Simulation summary

Task: estimate the DFT-r2SCAN result for orthorhombic Co1 Ni1 (space group Pmmn).
Answer: formation enthalpy 0.0 eV atom⁻¹

Task: estimate the DFT-r2SCAN result for monoclinic Ba1 F5 Tm1 (space group C2/c).
Answer: formation enthalpy -4.4 eV atom⁻¹